With PET-MAD-S 1.6 (machine-learned potential), we obtain for Ta2O5 (Pmmn, #59) (+2.25% biaxial strain in the (001) plane) an energy relative to the unstrained cell of 20.55 meV/atom and a mean in-plane stress, positive in tension of 10.48 GPa.
With PET-OMAD-S (machine-learned potential), we obtain for InAl2P3 (P3m1, #156) (-3.6% biaxial strain in the (0001) plane, other dimensions held) an energy relative to the unstrained cell of 35.30 meV/atom and a mean in-plane stress, positive in tension of -7.676 GPa.
With PET-OMAD-S (machine-learned potential), we obtain for TaNbAsP (Imm2, #44) (+2.4% biaxial strain in the (001) plane, other dimensions held) an energy relative to the unstrained cell of 24.07 meV/atom and a mean in-plane stress, positive in tension of 9.425 GPa.
With DFT-PBEsol, we obtain for Mg3Cd5 (P3m1, #156) (+3% uniaxial strain along [1-100]) (remark: doubtful) an energy relative to the unstrained cell of 2.054 meV/atom.